bixbyite diindium trioxide, Y atom occupying an In lattice site, C2 site of the In sublattice, net charge +2, 1x10^20 defects per cm^3, ignoring scattering by free electrons and holes
functional: PBEsol (partly with r2SCAN force constants) + T-matrix and Boltzmann transport
remark: the same calculation in r2SCAN missed its lab check on dopants that give free carriers; the defect's scattering is probably a little low
mean defect-induced phonon scattering rate at 0.5 THz: 0.11 ns⁻¹
mean defect-induced phonon scattering rate at 1 THz: 1.6 ns⁻¹
mean defect-induced phonon scattering rate at 1.5 THz: 8.3 ns⁻¹
mean defect-induced phonon scattering rate at 2 THz: 29 ns⁻¹
mean defect-induced phonon scattering rate at 3 THz: 73 ns⁻¹
mean defect-induced phonon scattering rate at 4 THz: 72 ns⁻¹

gallium mononitride (GaN), Pt at an interstitial site, charge +1, spin 1/2, about C1 symmetry, nucleus: Pt with 3 N at 1.95 to 2.45 Å and 5 Ga at 2.23 to 2.67 Å, part of the defect and with the most spin
functional: PBEsol on HSE06 geometries
remark: transition-metal guests' couplings missed their lab check; the orbital term is left out, and may be large
anisotropic ¹⁹⁵Pt hyperfine coupling constant b (A∥ = a + 2b): -162 MHz

reaction Hf(N(CH3)2)4(g) + SiH2Cl2(g) → HfSi(s) + 4 CH3NCH2(g) + 2 H2(g) + 2 HCl(g)
functional: optB88-vdW//rev-vdW-DF2
remark: this method missed its lab check, putting depositions too far uphill
E_elec(products) − E_elec(reactants): 6.82 eV
ΔG_rxn (200 °C, each gas at 1 bar): 2.25 eV
ΔG_rxn (300 °C, each gas at 1 bar): 1.45 eV
ΔG_rxn (400 °C, each gas at 1 bar): 0.64 eV

w-Al0.67Sc0.33N:Y with Y at 16.7% of cation sites, (0001) thin film, in-plane biaxial strain 0%, one Al24Sc16Y8N48 quasirandom supercell, homogeneous ferroelectric switching along the path through the planar h-BN-like configuration
functional: PBEsol
remark: not checked against measurements
polarization reversal barrier: 132.1 meV per formula unit
energy difference between the reversed and initial states at fixed dopant positions: -0.1 meV per formula unit

a shorted capacitor of tetragonal (P4mm) PbTiO3 (001) between Ag(001) electrodes, 16 cation planes thick, ending in TiO2 below and PbO above, fcc Ag strained to fit the film, abrupt single-domain model, polarized toward the top interface
functional: RPBE on r2SCAN+rVV10 geometries
remark: not checked against measurements; the electrode is strained by up to 5.0%; sensitive to the k-mesh; a band edge is near the Fermi level in r2SCAN+rVV10, so carriers may spill into the film
out-of-plane E-field in the film (negative if depolarizing): -2.9 MV/cm

molybdenum hemicarbide (Mo2C) (space group Pbcn, no. 60), interstitial O diffusion, fastest direction: [001], at 1 bar H2O and 1 bar H2, dilute limit, compound formation neglected
functional: RPBE + harmonic transition-state theory on rescaled r2SCAN geometries and vibrations
remark: not checked against measurements; the lowest interstitial has a host atom off its site, which may take a high barrier to reach; in the undisturbed crystal it would dissolve less, bind to vacancies more strongly and perhaps move faster; reaching this path from the most stable site may cost more
log10 P (permeability in atoms/m/s, T = 100 °C): -22.8
log10 P (permeability in atoms/m/s, T = 400 °C): -3.8
log10 P (permeability in atoms/m/s, T = 800 °C): 5.1

silver at the coincidence-lattice interface between Ru(0001) and the N-terminated (0001) face of WC-type TaN, area per solute 1.01 nm², supercell with 16:13 surface cells, rotation angle 13.9°, in-plane strains in TaN of 2.2% and 2.2%
functional: r²SCAN
remark: not checked against measurements; an idealized interface, with no sites tried inside the TaN; the fracture surfaces are metastable
E_seg^FS, solute from a bulk substitutional site in Ru to the Ru fracture surface (negative = binding): -1.92 eV

transition state for diffusion of O into the Al-terminated θ-CuAl2(001) surface, 5.5 oxygen atoms per square nanometre adsorbed (4 per cell), the most weakly bound one between its most stable site up to 2.15 Å deep and its most stable site 2.15 to 5 Å deep, the others staying on the surface
functional: rev-vdW-DF2
vertical offset of O above the highest atoms of the clean substrate: -2.52 Å
shortest d(O–Al): 1.84 Å
r(O···O) to the closest other O in the layer: 5.55 Å
partial charge on O from Bader analysis: -1.79 e

rutile germanium(IV) oxide, Ga atom occupying a Ge lattice site paired with H at an interstitial site, charge 0, atom: Ga with 6 O at 1.88 to 2.06 Å, part of the defect
functional: r2SCAN ΔSCF
remark: such values missed their lab check, which had only other elements
Ga 2p core-level binding energy shift relative to substitutional Ga on the Ge site in charge state -1: 0.62 eV
initial-state contribution to the Ga 2p core-level shift relative to substitutional Ga on the Ge site in charge state -1: 0.63 eV
core-hole screening contribution to the Ga 2p binding-energy shift with respect to substitutional Ga_Ge with charge -1: -0.01 eV

C (space group Fd-3m), Mg on C's site next to interstitial H, charge +1, spin 1, about C3v symmetry, nucleus: Mg with 1 H at 1.58 Å and 10 C at 1.82 to 2.59 Å, part of the defect, 1.82 Å from the atom with the most spin
functional: HSE06
CQ(²⁵Mg): 14.8 MHz
η: 0.00
spin density integrated over the atom's Voronoi cell: 0.100 electrons
spin-up minus spin-down s occupation in the atom's PAW sphere: -0.012 electrons
PAW-sphere p spin population of the atom: 0.072 electrons
atomic d spin population ρd (PAW sphere): 0.041 electrons

iridium (Ir) (space group Fm-3m, no. 225), randomly placed Ti atoms on Ir sites, 2.9 defects per 100 lattice sites
functional: PBEsol
typical Ti–Ti NN distance: 4.50 Å
typical dNN(Ti→Ir): 2.68 Å
typical Ir–Ir NN distance: 2.69 Å

bare (-111) surface of monoclinic HfO2, C atom (bonded to 3 H and N; C-N 1.45 Å; one of 7 alike) of intact adsorbed Zr(NMe2)4, 0.76 nm⁻² coverage
functional: HSE06 ΔSCF on r2SCAN+rVV10 geometries
remark: not checked against measurements
C 1s BE shift relative to the average over 8 C atoms with 3 H and one N neighbor in free Zr(NMe2)4 molecules: -0.33 eV

gallium on the arsenic site near the HfO2/GaAs(110) interface, 5.2 Å into the GaAs from interface 1, the upper (110) face of GaAs against HfO2, at a site bonded to 4 Ga, Fermi level at the VBM of GaAs, against α-Ga and grey As
functional: r²SCAN
remark: one site in one model; its depth differs with its charge; not checked against measurements
E^f (q = +2): 2.94 eV

platinum (Pt) (space group Fm-3m, no. 225), solute Fe on the (111) surface, unreconstructed vicinal (332), close-packed B-type steps (triangular microfacet), terrace width 12.8 Å, one Fe per 8.3 Å of step length, Fe adatom at an hcp terrace site
functional: PBEsol
Fe site moment, m(Fe): 3.3 Bohr magnetons

elementary step SiH4(ad) → SiH3(ad) + H(ad) on acac-modified Mo(321) (ligand density 1.8 nm⁻²), 1.67 nm² cell, acac: acetylacetonate
functional: harmonic transition-state theory on optB88-vdW//rev-vdW-DF2
remark: the same calculation in rev-vdW-DF2 missed its lab check on clean surfaces' barriers; an adsorbed state may be short-lived; it may split as it lands; the layer has a lower arrangement that the search missed
log10 kf(200 °C) in s⁻¹: 12.8
log10 kf(300 °C) in s⁻¹: 12.8
log10 kf(400 °C) in s⁻¹: 12.8

cadmium monosulfide (CdS) (space group F-43m, no. 216), under (111)[11-2] shear, all other stress components relaxed
functional: r²SCAN
bond distance r_Cd–S (bond with the largest elongation, shear strain 0%): 2.544 Å
bond distance r_Cd–S (bond with the largest elongation, shear strain 1.4%): 2.545 Å
bond distance r_Cd–S (bond with the largest elongation, shear strain 3.5%): 2.545 Å
bond distance r_Cd–S (bond with the largest elongation, shear strain 7%): 2.547 Å
bond distance r_Cd–S (bond with the largest elongation, shear strain 10.5%): 2.550 Å
bond distance r_Cd–S (bond with the largest elongation, shear strain 14%): 2.552 Å

diamond cubic Si (space group Fd-3m), Au on Si's site next to interstitial C, net spin 2 μB at charge +1 and 1 μB at charge 0
functional: HISS
remark: the same atoms are lower as another defect; the spin is unsure; such values missed their lab check
reorganization energy in charge state +1, from the optimized geometry of charge state 0: 0.13 eV
S (q = +1, from the q = 0 geometry): 10
ħω_eff, charge state q = +1, along the +1/0 configuration coordinate: 13 meV
reorganization energy in charge state 0, from the optimized geometry of charge state +1: 0.11 eV
S (q = 0, from the q = +1 geometry): 6.0
ħω_eff, charge state q = 0, along the +1/0 configuration coordinate: 19 meV

gas-phase reaction HfH(OMe)3 → Hf(OMe)3 + H
functional: a collision-limit estimate on CCSD(T)//PBE0-D3(BJ)
remark: not checked against measurements
upper bound on log10(k∞/s⁻¹) at 200 °C: -19.6
upper bound on log10(k∞/s⁻¹) at 300 °C: -13.1
upper bound on log10(k∞/s⁻¹) at 400 °C: -8.6

gas-phase ligand exchange Co(Me-amd)2 + BH3 → CoH(Me-amd) + BH2N(C(CH3)(NCH3))(CH3), Me-amd: N,N'-dimethylacetamidinate
functional: PBE0-D3(BJ)//ωB97X-D3(BJ)
remark: not checked against measurements; a far lower saddle may exist
quartet-path TS enthalpy at 298 K, elementary step 2 of 2, from separated reactants: -78.4 kJ mol⁻¹

diamond-cubic Ge (space group Fd-3m), Ga on Ge's site next to Si on Ge's site, at the measured lattice, charge -1, C3v symmetry, local vibrational mode: the highest of 2, mainly a stretch of Ga-Si
functional: r²SCAN
mode frequency (harmonic): 389 cm-1
harmonic wavenumber for a supercell of 64 lattice sites with single-k-point sampling: 393 cm-1
harmonic LVM frequency ω with ³⁰Si instead of ²⁸Si as the defect Si atom: 379 cm-1

aqueous SiF3-Ge(SiH3)3 + HF2⁻ reaction (Si–Ge cleavage, SiGe cluster model), associative pathway, 3 additional explicit waters, etchant concentration 1 mol/L
functional: r2SCAN-D4/SMD//B3LYP-D4
remark: this method missed its lab check; the vibrations don't confirm a saddle
ΔG of TS1 for Si-F bond formation at 25 °C with respect to the separate reactants: 20.3 kJ mol⁻¹

PdSi (space group Pnma), MnP-type structure, axes b < a < c, in shear on (001) along [010], other stresses relaxed
functional: r²SCAN
remark: this method missed its lab check; the structure may change to another form before the highest stress; in r2SCAN an instability sets in before the peak
ideal shear strength (first maximum of the true stress): 8.89 GPa
τ_ideal/G: 0.102

gaseous Co(CO)2(NO), name: dicarbonyl(nitrosyl)cobalt
functional: binary-encounter-Bethe (BEB) theory on G0W0 levels//ωB97X-D3(BJ)
remark: not checked against measurements; spin-contaminated
k_ion (Maxwellian electrons, kBT = 2 eV): 4.2e-16 m³/s
k_ion (Maxwellian electrons, kBT = 3 eV): 2.7e-15 m³/s
k_ion (Maxwellian electrons, kBT = 5 eV): 1.5e-14 m³/s
k_ion (Maxwellian electrons, kBT = 10 eV): 7.8e-14 m³/s

(-111) crystal plane of beta-phase ZrF4, as a surface, reaction ZrI3* + F* + HI(g) → ZrI4* + HF(g) at a top Zr atom (originally bonded to 6 F), 1.80 nm^2 surface supercell
functional: r2SCAN+rVV10
remark: not checked against measurements
reaction energy ΔE for taking up the ligand: 1.13 eV